First-principles data

## In-Mg-Si-O glass (cation ratio In:Mg:Si = 56:24:20)
r²SCAN+rVV10 results
remark: a learned potential made the glass; this method failed its lab check; its conductivities tend to be low
Allen–Feldman (AF) thermal conductivity at T = 300 K: 0.739 W/m-K
thermal diffusivity α at 300 K: 0.304 mm²/s

## amorphous Al40Ta37Zr18Si5 oxide
r²SCAN+rVV10 results
remark: a learned potential made the glass; this method failed its lab check; its conductivities tend to be low
Allen–Feldman (AF) thermal conductivity at T = 300 K: 0.816 W/m-K
thermal diffusivity α at 300 K: 0.352 mm²/s

## germanium-antimony-tellurium glass (28 at.% Ge, 9 at.% Sb and 63 at.% Te)
r²SCAN+rVV10 results
remark: a learned potential made the glass; this method failed its lab check; its conductivities tend to be low
Allen–Feldman (AF) thermal conductivity at T = 300 K: 0.143 W/m-K
thermal diffusivity α at 300 K: 0.119 mm²/s

## Ta-Hf-O glass (cation ratio Ta:Hf = 59:41)
r²SCAN+rVV10 results
remark: a learned potential made the glass; this method failed its lab check; its conductivities tend to be low
Allen–Feldman (AF) thermal conductivity at T = 300 K: 0.712 W/m-K
thermal diffusivity α at 300 K: 0.310 mm²/s

## Ta-Ba-Zr-Ge-O glass (cation ratio Ta:Ba:Zr:Ge = 62:15:13:10)
r²SCAN+rVV10 results
remark: a learned potential made the glass; this method failed its lab check; its conductivities tend to be low
Allen–Feldman (AF) thermal conductivity at T = 300 K: 0.627 W/m-K
thermal diffusivity α at 300 K: 0.288 mm²/s

## Al40.1Si2.6O41.3N16 glass
r²SCAN+rVV10 results
remark: a learned potential made the glass; this method failed its lab check; its conductivities tend to be low
Allen–Feldman (AF) thermal conductivity at T = 300 K: 1.49 W/m-K
thermal diffusivity α at 300 K: 0.628 mm²/s

## Li3PS4 glass
r²SCAN+rVV10 results
remark: a learned potential made the glass; this method failed its lab check; its conductivities tend to be low
Allen–Feldman (AF) thermal conductivity at T = 300 K: 0.414 W/m-K
thermal diffusivity α at 300 K: 0.226 mm²/s

## Al-Si-O glass (cation ratio Al:Si = 75:25)
r²SCAN+rVV10 results
remark: a learned potential made the glass; this method failed its lab check; its conductivities tend to be low
Allen–Feldman (AF) thermal conductivity at T = 300 K: 1.33 W/m-K
thermal diffusivity α at 300 K: 0.572 mm²/s

## (La0.76Sc0.24)2O3 glass
r²SCAN+rVV10 results
remark: a learned potential made the glass; this method failed its lab check; its conductivities tend to be low
Allen–Feldman (AF) thermal conductivity at T = 300 K: 0.784 W/m-K
thermal diffusivity α at 300 K: 0.358 mm²/s

## amorphous Ta67Hf33 oxide
r²SCAN+rVV10 results
remark: a learned potential made the glass; this method failed its lab check; its conductivities tend to be low
Allen–Feldman (AF) thermal conductivity at T = 300 K: 0.693 W/m-K
thermal diffusivity α at 300 K: 0.305 mm²/s

## Al-doped SiO2 glass (6 cation % Al)
r²SCAN+rVV10 results
remark: a learned potential made the glass; the cells have voids; this method failed its lab check; its conductivities tend to be low
Allen–Feldman (AF) thermal conductivity at T = 300 K: 0.931 W/m-K
thermal diffusivity α at 300 K: 0.568 mm²/s

## germanium-tellurium-selenium glass (27 at.% Ge, 28 at.% Te and 45 at.% Se)
r²SCAN+rVV10 results
remark: a learned potential made the glass; this method failed its lab check; its conductivities tend to be low
Allen–Feldman (AF) thermal conductivity at T = 300 K: 0.128 W/m-K
thermal diffusivity α at 300 K: 0.106 mm²/s